Simulation summary

r2SCAN run on amorphous phase of InGaZnO4 (270 K/ps quench), O atom (bonded to 2 In, 1 Ga and 1 Zn; 3.06 Å from the defect) at an O vacancy holding one H (charge -1; as H on metal; the missing O was bonded to 2 In and 2 Ga; nearest metals Ga at 2.1 Å, In at 2.4 Å, Ga at 2.4 Å, In at 2.8 Å and In at 3.2 Å) (remark: such values missed their lab check; a learned potential made the glass; it may ionize in a larger cell; metals trap two of the electrons, and in HSE06 such forms are almost never as stable as charge +1; includes a lasting rearrangement of the glass) finished: ¹⁷O quadrupole coupling C_Q (eQV_zz/h) = -1.73 MHz, electric-field-gradient (EFG) asymmetry η = 0.34